DFT results

r²SCAN predicts that an O atom (bonded to 2 In and 1 Ga at 1.82 to 2.14 Å) in low-density amorphous InGaZnO4 (5.24 g/cm³) (non-defective cell, melt-quench realization 3) (remark: such values missed their lab check; a learned potential made the glass) has a ¹⁷O QCC (C_Q) of 4.84 MHz and an EFG tensor asymmetry of 0.43.
r²SCAN predicts that an O atom (bonded to 3 In; 3.04 Å from the defect) at an O vacancy holding two H (charge +2; as one H on metal and a hydroxyl; the missing O was bonded to 3 In and 1 Zn; nearest metals In at 1.9 Å, In at 2.3 Å, Zn at 2.6 Å, In at 2.8 Å and In at 3.4 Å) in amorphous In-Ga-Zn-O (In:Ga:Zn = 10:1:1) (remark: such values missed their lab check; a learned potential made the glass) has a ¹⁷O QCC (C_Q) of 3.76 MHz and an EFG tensor asymmetry of 0.56.
r²SCAN with semicore states gives an O atom (bonded to 2 Ga and 1 Zn at 1.88 to 1.95 Å) in amorphous In-Ga-Zn-O (In:Ga:Zn = 2:1:1) (non-defective cell, melt-quench realization 7) (remark: such values missed their lab check; a learned potential made the glass; the sign means little, as η is near 1) a ¹⁷O QCC (C_Q) of -3.16 MHz.
r²SCAN gives an O atom (bonded to 2 In and 2 Ga at 1.92 to 2.32 Å) in amorphous In-Ga oxide (In:Ga = 1:2) (defect-free, quenched sample 2) (remark: such values missed their lab check; a learned potential made the glass) a ¹⁷O QCC (C_Q) of 3.35 MHz and an EFG tensor asymmetry of 0.24.
r²SCAN with semicore states predicts that an O atom (bonded to 2 In and 1 Ga at 1.84 to 2.16 Å) in amorphous In-Ga-O with In:Ga = 3:1 (non-defective cell, melt-quench realization 3) (remark: such values missed their lab check; a learned potential made the glass) has a ¹⁷O QCC (C_Q) of 5.28 MHz.
LAK on r²SCAN geometries predicts that an O atom (bonded to 1 In and 2 Ga; 3.08 Å from the defect) at interstitial H (charge +1; as a hydroxyl; nearest metals Ga at 2.4 Å, Zn at 2.8 Å, In at 2.8 Å, In at 3.4 Å and In at 3.5 Å) in amorphous In-Ga-Zn-O (In:Ga:Zn = 2:3:1) (remark: such values missed their lab check; a learned potential made the glass) has a ¹⁷O QCC (C_Q) of 4.60 MHz.
LAK on r²SCAN geometries gives an O atom (bonded to 2 In and 2 Zn; 3.66 Å from the defect) at interstitial H (charge -1; as a hydroxyl; nearest metals Zn at 2.4 Å, Zn at 2.5 Å, In at 2.6 Å, Zn at 2.7 Å and In at 2.9 Å) in amorphous In-Zn oxide (In:Zn = 1:5) (remark: such values missed their lab check; a learned potential made the glass; it may ionize in a larger cell; metals trap two of the electrons, and in HSE06 such forms are almost never as stable as charge +1) a ¹⁷O QCC (C_Q) of 2.54 MHz.
HSE06 on r²SCAN geometries gives an O atom (bonded to 3 Ga; 2.63 Å from the defect) at interstitial H (charge -1; as a hydroxyl; nearest metals Zn at 2.4 Å, In at 2.7 Å, Ga at 2.7 Å, Zn at 2.7 Å and In at 2.8 Å) in amorphous In-Ga-Zn-O (In:Ga:Zn = 1:3:2) (remark: such values missed their lab check; a learned potential made the glass; metals trap two of the electrons, and in HSE06 such forms are almost never as stable as charge +1; includes a lasting rearrangement of the glass) a ¹⁷O QCC (C_Q) of 5.74 MHz.
r²SCAN predicts that an O atom (bonded to 2 Ga and 1 Zn; 3.58 Å from the defect) at an O vacancy (charge +2; the missing O was bonded to 2 In and 1 Ga; nearest metals Ga at 2.0 Å, In at 2.0 Å, In at 2.9 Å, In at 3.4 Å and Ga at 3.5 Å) in amorphous In-Ga-Zn-O (In:Ga:Zn = 1:2:1) (remark: such values missed their lab check; a learned potential made the glass; includes a lasting rearrangement of the glass) has a ¹⁷O QCC (C_Q) of 5.83 MHz and an EFG tensor asymmetry of 0.63.
r²SCAN with semicore states gives an O atom (bonded to 1 In, 1 Ga and 1 Zn at 1.92 to 2.16 Å) in amorphous In-Ga-Zn-O (In:Ga:Zn = 3:1:1) (non-defective cell, melt-quench realization 2) (remark: such values missed their lab check; a learned potential made the glass) a ¹⁷O QCC (C_Q) of 3.95 MHz.
r²SCAN gives an O atom (neighbours Zn at 1.91 Å (which has 3 O), Zn at 1.95 Å (4 O), Zn at 2.00 Å (4 O), Zn at 2.07 Å (5 O); 2.73 Å from the defect) at an O vacancy (charge 0; the missing O was bonded to 1 In and 3 Zn; nearest metals In at 1.9 Å, Zn at 2.0 Å, Zn at 2.5 Å, Zn at 2.6 Å and Zn at 3.3 Å) in amorphous In-Zn oxide (In:Zn = 1:2) (remark: such values missed their lab check; a learned potential made the glass; the structure isn't a minimum in HSE06; includes a lasting rearrangement of the glass) a ¹⁷O QCC (C_Q) of 3.20 MHz and an EFG tensor asymmetry of 0.16.
r²SCAN gives an O atom (bonded to 3 In at 2.15 to 2.21 Å) in amorphous In-Ga-Zn-O (In:Ga:Zn = 5:1:6) (non-defective cell, melt-quench realization 4) (remark: such values missed their lab check; a learned potential made the glass) a ¹⁷O QCC (C_Q) of 2.76 MHz and an EFG tensor asymmetry of 0.52.